{"formula": "Mg₃ZnSe₄", "sg": "R-3m", "case": "at 7.5 GPa", "xc": "r2SCAN meta-GGA", "mean lattice thermal conductivity at 300 K [W/(m K)]": 3.939, "lattice thermal conductivity across the c axis at 300 K [W/(m K)]": 3.849, "lattice thermal conductivity along the c axis at 300 K [W/(m K)]": 4.120, "mean lattice thermal conductivity at 300 K with a single isotope of each element [W/(m K)]": 4.023}